First-principles data

PET-OMAD-S (machine-learned potential) run on TaAs2 (C2/m) finished: volume per atom = 18 Å³/atom
MACE-MPA-0 (machine-learned potential) run on MgSnAs2 (R3m), +1.5% [0001] uniaxial strain finished: volume per atom = 29 Å³/atom
RPBE run on W2MoSi6 (C222), -1% biaxial strain in the (001) plane finished: volume per atom = 14 Å³/atom
CHGNet 0.3.0 (machine-learned potential) run on SiGe (P-6m2), (10-10) plane strained biaxially by +0.8% finished: volume per atom = 22 Å³/atom